First-principles data

rhombohedral Bi2InTe4 (R-3m, no. 166) | r2SCAN+rVV10 (remark: metallic, and in good metals electrons carry most of the heat) | electronic thermal conductivity by Wiedemann Franz at 300 K (PBEsol + spin-orbit coupling) 6.7 W/(m K) | bulk over shear modulus 2.58 | longitudinal sound speed 2.62 km/s | transverse sound speed 1.32 km/s | mean sound speed 1.48 km/s | Debye temperature 137 K | minimum lattice thermal conductivity 0.28 W/(m K)
Hf4GaAsN2 (P-6m2) | r2SCAN meta-GGA (remark: metallic, and in good metals electrons carry most of the heat) | electronic thermal conductivity by Wiedemann Franz at 300 K 16 W/(m K) | bulk over shear modulus 1.61 | longitudinal sound speed 5.17 km/s | transverse sound speed 3.01 km/s | mean sound speed 3.34 km/s | Debye temperature 400 K | minimum lattice thermal conductivity 1.0 W/(m K)
cubic Ni2P (dinickel phosphide) (Fm-3m, no. 225) | r2SCAN meta-GGA (remark: metallic, and in good metals electrons carry most of the heat) | electronic thermal conductivity by Wiedemann Franz at 300 K 72 W/(m K) | bulk over shear modulus 3.20 | longitudinal sound speed 6.37 km/s | transverse sound speed 2.99 km/s | mean sound speed 3.36 km/s | Debye temperature 441 K | minimum lattice thermal conductivity 1.3 W/(m K)
CrB-type niobium monoboride (Cmcm, no. 63) | r2SCAN meta-GGA (remark: metallic, and in good metals electrons carry most of the heat) | electronic thermal conductivity by Wiedemann Franz at 300 K 76 W/(m K) | bulk over shear modulus 1.30 | longitudinal sound speed 8.56 km/s | transverse sound speed 5.28 km/s | mean sound speed 5.82 km/s | Debye temperature 770 K | minimum lattice thermal conductivity 2.1 W/(m K) [experiment: Debye temperature 566 K (0 K)]
orthorhombic GaGeLaY (Amm2, no. 38) | r2SCAN meta-GGA (remark: metallic, and in good metals electrons carry most of the heat) | electronic thermal conductivity by Wiedemann Franz at 300 K 10 W/(m K) | bulk over shear modulus 1.48 | longitudinal sound speed 4.61 km/s | transverse sound speed 2.75 km/s | mean sound speed 3.04 km/s | Debye temperature 308 K | minimum lattice thermal conductivity 0.65 W/(m K)
hexagonal C2InSnZr4 (P-6m2, no. 187) | r2SCAN meta-GGA (remark: metallic, and in good metals electrons carry most of the heat) | electronic thermal conductivity by Wiedemann Franz at 300 K 35 W/(m K) | bulk over shear modulus 1.47 | longitudinal sound speed 5.96 km/s | transverse sound speed 3.56 km/s | mean sound speed 3.94 km/s | Debye temperature 445 K | minimum lattice thermal conductivity 1.0 W/(m K)
ZrRhSi (Pnma) | r2SCAN meta-GGA (remark: metallic, and in good metals electrons carry most of the heat) | electronic thermal conductivity by Wiedemann Franz at 300 K 9.9 W/(m K) | bulk over shear modulus 1.86 | longitudinal sound speed 6.54 km/s | transverse sound speed 3.66 km/s | mean sound speed 4.08 km/s | Debye temperature 482 K | minimum lattice thermal conductivity 1.2 W/(m K)
NiAsS (Pmn21) | r2SCAN meta-GGA (remark: metallic, and in good metals electrons carry most of the heat) | electronic thermal conductivity by Wiedemann Franz at 300 K 29 W/(m K) | bulk over shear modulus 1.84 | longitudinal sound speed 5.56 km/s | transverse sound speed 3.12 km/s | mean sound speed 3.47 km/s | Debye temperature 412 K | minimum lattice thermal conductivity 1.0 W/(m K)
hexagonal ordered ZrSb0.5P0.5 (P63/mmc, no. 194) | r2SCAN meta-GGA (remark: metallic, and in good metals electrons carry most of the heat) | electronic thermal conductivity by Wiedemann Franz at 300 K 24 W/(m K) | bulk over shear modulus 1.66 | longitudinal sound speed 5.77 km/s | transverse sound speed 3.34 km/s | mean sound speed 3.70 km/s | Debye temperature 398 K | minimum lattice thermal conductivity 0.90 W/(m K)
CaC2-type LuC2 (I4/mmm) | r2SCAN meta-GGA (remark: metallic, and in good metals electrons carry most of the heat) | electronic thermal conductivity by Wiedemann Franz at 300 K 53 W/(m K) | bulk over shear modulus 2.57 | longitudinal sound speed 4.81 km/s | transverse sound speed 2.44 km/s | mean sound speed 2.73 km/s | Debye temperature 349 K | minimum lattice thermal conductivity 0.99 W/(m K)
hexagonal AlCuLa (P-62m, no. 189) | r2SCAN meta-GGA (remark: metallic, and in good metals electrons carry most of the heat) | electronic thermal conductivity by Wiedemann Franz at 300 K 6.6 W/(m K) | bulk over shear modulus 2.50 | longitudinal sound speed 3.99 km/s | transverse sound speed 2.04 km/s | mean sound speed 2.28 km/s | Debye temperature 245 K | minimum lattice thermal conductivity 0.58 W/(m K)
orthorhombic GaSi2Y2 (Immm, no. 71) | r2SCAN meta-GGA (remark: metallic, and in good metals electrons carry most of the heat) | electronic thermal conductivity by Wiedemann Franz at 300 K 27 W/(m K) | bulk over shear modulus 1.60 | longitudinal sound speed 5.63 km/s | transverse sound speed 3.29 km/s | mean sound speed 3.65 km/s | Debye temperature 397 K | minimum lattice thermal conductivity 0.91 W/(m K)
tetragonal Mg2NiSc (I4/mmm, no. 139) | r2SCAN meta-GGA (remark: metallic, and in good metals electrons carry most of the heat) | electronic thermal conductivity by Wiedemann Franz at 300 K 41 W/(m K) | bulk over shear modulus 2.18 | longitudinal sound speed 5.28 km/s | transverse sound speed 2.82 km/s | mean sound speed 3.15 km/s | Debye temperature 353 K | minimum lattice thermal conductivity 0.86 W/(m K)
Mo3Pd2N (P4132) | r2SCAN meta-GGA (remark: metallic, and in good metals electrons carry most of the heat) | electronic thermal conductivity by Wiedemann Franz at 300 K 6.7 W/(m K) | bulk over shear modulus 2.19 | longitudinal sound speed 6.55 km/s | transverse sound speed 3.49 km/s | mean sound speed 3.90 km/s | Debye temperature 491 K | minimum lattice thermal conductivity 1.3 W/(m K)
orthorhombic Pd2PtZr (Cmcm, no. 63) | r2SCAN meta-GGA (remark: metallic, and in good metals electrons carry most of the heat) | electronic thermal conductivity by Wiedemann Franz at 300 K (PBEsol) 43 W/(m K) | bulk over shear modulus 2.59 | longitudinal sound speed 4.87 km/s | transverse sound speed 2.46 km/s | mean sound speed 2.76 km/s | Debye temperature 325 K | minimum lattice thermal conductivity 0.85 W/(m K)
Ni3Ti-type Pd3Ti | r2SCAN meta-GGA (remark: metallic, and in good metals electrons carry most of the heat) | electronic thermal conductivity by Wiedemann Franz at 300 K 20 W/(m K) | bulk over shear modulus 2.23 | longitudinal sound speed 5.54 km/s | transverse sound speed 2.94 km/s | mean sound speed 3.28 km/s | Debye temperature 398 K | minimum lattice thermal conductivity 1.1 W/(m K)
orthorhombic GaGd (Cmcm, no. 63) | r2SCAN meta-GGA (remark: metallic, and in good metals electrons carry most of the heat) | electronic thermal conductivity by Wiedemann Franz at 300 K (PBEsol) 9.9 W/(m K) | bulk over shear modulus 1.65 | longitudinal sound speed 3.96 km/s | transverse sound speed 2.29 km/s | mean sound speed 2.54 km/s | Debye temperature 261 K | minimum lattice thermal conductivity 0.56 W/(m K)
orthorhombic RuTi2 (Cmcm, no. 63) | r2SCAN meta-GGA (remark: metallic, and in good metals electrons carry most of the heat) | electronic thermal conductivity by Wiedemann Franz at 300 K 30 W/(m K) | bulk over shear modulus 1.94 | longitudinal sound speed 6.43 km/s | transverse sound speed 3.56 km/s | mean sound speed 3.96 km/s | Debye temperature 476 K | minimum lattice thermal conductivity 1.2 W/(m K)
TiGaSi (Cmcm) | r2SCAN meta-GGA (remark: metallic, and in good metals electrons carry most of the heat) | electronic thermal conductivity by Wiedemann Franz at 300 K 36 W/(m K) | bulk over shear modulus 1.39 | longitudinal sound speed 6.76 km/s | transverse sound speed 4.10 km/s | mean sound speed 4.53 km/s | Debye temperature 547 K | minimum lattice thermal conductivity 1.4 W/(m K)
SmCoC2 (Amm2) | r2SCAN meta-GGA (remark: metallic, and in good metals electrons carry most of the heat) | electronic thermal conductivity by Wiedemann Franz at 300 K 12 W/(m K) | bulk over shear modulus 1.78 | longitudinal sound speed 6.27 km/s | transverse sound speed 3.55 km/s | mean sound speed 3.95 km/s | Debye temperature 506 K | minimum lattice thermal conductivity 1.4 W/(m K)
HfTi7N8 (Fm-3m) | r2SCAN meta-GGA (remark: metallic, and in good metals electrons carry most of the heat) | electronic thermal conductivity by Wiedemann Franz at 300 K 34 W/(m K) | bulk over shear modulus 1.51 | longitudinal sound speed 9.09 km/s | transverse sound speed 5.39 km/s | mean sound speed 5.97 km/s | Debye temperature 831 K | minimum lattice thermal conductivity 2.4 W/(m K)
tetragonal Au3Hf2Pd (P4mm, no. 99) | r2SCAN meta-GGA (remark: metallic, and in good metals electrons carry most of the heat) | electronic thermal conductivity by Wiedemann Franz at 300 K 36 W/(m K) | bulk over shear modulus 2.67 | longitudinal sound speed 4.03 km/s | transverse sound speed 2.01 km/s | mean sound speed 2.26 km/s | Debye temperature 257 K | minimum lattice thermal conductivity 0.65 W/(m K)
L12 scandium trialuminide (Pm-3m, no. 221) | r2SCAN meta-GGA (remark: metallic, and in good metals electrons carry most of the heat) | electronic thermal conductivity by Wiedemann Franz at 300 K 120 W/(m K) | bulk over shear modulus 1.18 | longitudinal sound speed 8.09 km/s | transverse sound speed 5.10 km/s | mean sound speed 5.61 km/s | Debye temperature 649 K | minimum lattice thermal conductivity 1.5 W/(m K)
tetragonal AuBaMg2Si (I4mm, no. 107) | r2SCAN meta-GGA (remark: metallic, and in good metals electrons carry most of the heat) | electronic thermal conductivity by Wiedemann Franz at 300 K 39 W/(m K) | bulk over shear modulus 1.78 | longitudinal sound speed 4.13 km/s | transverse sound speed 2.34 km/s | mean sound speed 2.60 km/s | Debye temperature 267 K | minimum lattice thermal conductivity 0.58 W/(m K)
C15 lanthanum dialuminide | r2SCAN meta-GGA (remark: metallic, and in good metals electrons carry most of the heat) | electronic thermal conductivity by Wiedemann Franz at 300 K 15 W/(m K) | bulk over shear modulus 1.45 | longitudinal sound speed 5.32 km/s | transverse sound speed 3.19 km/s | mean sound speed 3.53 km/s | Debye temperature 372 K | minimum lattice thermal conductivity 0.82 W/(m K) [experiment: Debye temperature 331 K (calorimetric)]
trigonal Cu2LaSi2Y (P-3m1, no. 164) | r2SCAN meta-GGA (remark: metallic, and in good metals electrons carry most of the heat) | electronic thermal conductivity by Wiedemann Franz at 300 K (PBEsol) 20 W/(m K) | bulk over shear modulus 1.66 | longitudinal sound speed 5.44 km/s | transverse sound speed 3.15 km/s | mean sound speed 3.49 km/s | Debye temperature 383 K | minimum lattice thermal conductivity 0.89 W/(m K)
tetragonal Ba2O4Ta (I4/mmm, no. 139) | r2SCAN+rVV10 (remark: metallic, and in good metals electrons carry most of the heat) | electronic thermal conductivity by Wiedemann Franz at 300 K (r2SCAN) 21 W/(m K) | bulk over shear modulus 1.95 | longitudinal sound speed 3.37 km/s | transverse sound speed 1.86 km/s | mean sound speed 2.07 km/s | Debye temperature 222 K | minimum lattice thermal conductivity 0.51 W/(m K)
tetragonal ordered Hf0.5Zr1.5Pd (P4mm, no. 99) | r2SCAN meta-GGA (remark: metallic, and in good metals electrons carry most of the heat) | electronic thermal conductivity by Wiedemann Franz at 300 K 34 W/(m K) | bulk over shear modulus 2.54 | longitudinal sound speed 4.68 km/s | transverse sound speed 2.37 km/s | mean sound speed 2.66 km/s | Debye temperature 293 K | minimum lattice thermal conductivity 0.72 W/(m K)
B2 InY | r2SCAN meta-GGA (remark: metallic, and in good metals electrons carry most of the heat) | electronic thermal conductivity by Wiedemann Franz at 300 K 26 W/(m K) | bulk over shear modulus 2.64 | longitudinal sound speed 3.80 km/s | transverse sound speed 1.91 km/s | mean sound speed 2.14 km/s | Debye temperature 214 K | minimum lattice thermal conductivity 0.48 W/(m K)
tetragonal MoNZr (P4/nmm, no. 129) | r2SCAN meta-GGA (remark: metallic, and in good metals electrons carry most of the heat) | electronic thermal conductivity by Wiedemann Franz at 300 K 38 W/(m K) | bulk over shear modulus 1.77 | longitudinal sound speed 7.38 km/s | transverse sound speed 4.19 km/s | mean sound speed 4.65 km/s | Debye temperature 583 K | minimum lattice thermal conductivity 1.5 W/(m K)
tetragonal B2Ir2Zn (I4/mmm, no. 139) | r2SCAN meta-GGA (remark: metallic, and in good metals electrons carry most of the heat) | electronic thermal conductivity by Wiedemann Franz at 300 K 70 W/(m K) | bulk over shear modulus 2.00 | longitudinal sound speed 5.40 km/s | transverse sound speed 2.96 km/s | mean sound speed 3.30 km/s | Debye temperature 440 K | minimum lattice thermal conductivity 1.3 W/(m K)
BaNiCuSi (P-6m2) | r2SCAN meta-GGA (remark: metallic, and in good metals electrons carry most of the heat) | electronic thermal conductivity by Wiedemann Franz at 300 K 36 W/(m K) | bulk over shear modulus 2.45 | longitudinal sound speed 4.38 km/s | transverse sound speed 2.25 km/s | mean sound speed 2.52 km/s | Debye temperature 275 K | minimum lattice thermal conductivity 0.66 W/(m K)